Simulation summary

Within HSE, a neutral Zr vacancy (next to 6 N) in Hf3Zr2C2N3 (Cm) (30-atom cell) is found to have a density of electronic states g(E) within roughly 0.4 eV on either side of the Fermi level of 0.165 states/eV per atom.
Within LDA, a neutral vacant Ba site (VBa) (14-fold site) in Ba2AlSiP (P-1, No. 2) (30 atoms/cell) is found to have a calculated maximum bandgap in the neighbourhood of the Fermi energy of 0.233 eV and a calculated occupied-unoccupied gap of 0.000 eV.
Within MACE-MPA-0 (machine-learned potential), Cu3Si2 (copper silicide) (R-3m, No. 166) is found to have an E_form of 0.09 eV/atom.
the ScCuSnSe2Te(010) surface (Cmcm, No. 63) (thickness t = 13.4 Å) was studied in r2SCAN+SOC, where its ionization potential (IP) equals 4.09 eV.
Within PET-OMat-S+D3(BJ) (machine-learned potential), Zr substituting for Zn in rock-salt ZnO (Fm-3m) (1 in 27) is found to have a ΔE_sub of -2.55 eV.
Pt8Zn4SiGe3 (Cm, No. 8) was studied in GGA-PBEsol, where its E_form equals -0.47 eV/atom.
A (010) slab of InAl2As3 (indium aluminum arsenide) (Cc, No. 9) (thickness t = 6.2 Å) was studied in HSE03, where its ionization potential (IP) equals 5.52 eV.
BaSrRhH5 (barium strontium rhodium hydride) (Imm2, No. 44) was studied in HSE, where its calculated bandgap equals 0.99 eV.
Be2MgZn5S8 (beryllium magnesium zinc sulfide) (Amm2, No. 38) was studied in r²SCAN, where its E_form equals -1.11 eV/atom.
Within r²SCAN, Hf3TiP5 (hafnium titanium phosphide) (Cm, No. 8) is found to have an average distance between Ti and its 6 nearest neighbours of 2.541 Å and an average distance between Hf and its 6 nearest neighbours of 2.589 Å.
A neutral Zn vacancy in HfZrZn4 (F-43m) (24-atom cell) was studied in r²SCAN, where its density of electronic states g(E) within roughly 0.4 eV on either side of the Fermi level equals 0.926 states/eV per atom.
A neutral vacant Al site (VAl) in InGa2AlAs4 (indium gallium aluminum arsenide) (I-42m, No. 121) (32-atom supercell, referenced to the pure elements) was studied in r²SCAN, where its ΔEf equals 4.10 eV.
intermetallic Cr3Au5 (Cmmm, No. 65) was studied in GGA-PBEsol (remark: not the ground state; doubtful: it relaxed to a cell whose proportions differ from the given one's by over 8%), where its magnetic moment equals 1.51 μ_B/atom.
A (010) slab of MgCd2Te3 (magnesium cadmium telluride) (Cc, No. 9) (thickness t = 13.7 Å) was studied in HSE, where its CBM depth below vacuum equals 3.53 eV.
A neutral K vacancy (10-fold site) in K4W2OCl10 (I4/mmm) (34-atom cell, from the pure elements) was studied in HSE (remark: doubtful: it includes the strain energy of another functional's geometry), where its ΔEf equals 2.47 eV.
Te substituting for I (3-fold site) in PtPbBi6I12 (R-3) (1 in 24) was studied in LDA (remark: doubtful: it includes the strain energy of another functional's geometry), where its ΔE_sub equals 1.16 eV.